Calculated properties

At the an independent-particle absorption spectrum (r²SCAN+rVV10, shifted to HSE06's gap) level, Ra2MgCl6 in Fm-3m (gap: HSE06, wavelength: 589, thickness: 500) shows a Abbe number of 48.2.